DFT results

When Pb2SnS3 [I4/mmm] is calculated with MACE-MPA-0 (machine-learned potential), the volume is 26.5 Å^3/atom.

We ran DFT-r2SCAN on LaNiBi [P63/mmc] and found that its DOS near E_F (about ±0.2 eV) is 0.406 states/eV per atom.

When MnCo4Al5 [P4/mmm] is calculated with DFT-PBEsol, the volume is 11.5 Å^3/atom.

We ran N12 on CdZnS2 [P4/mmm] (on the lattice of CdZnSe2) and found that its elastic stiffness c13 is 36.63 GPa, its elastic stiffness c33 is 45.02 GPa, its elastic stiffness c44 is 37.98 GPa, its VRH Poisson's ratio is 0.312, its longitudinal wave speed c_L in a polycrystal is 3.589 km/s and its shear sound speed (polycrystalline) is 1.874 km/s.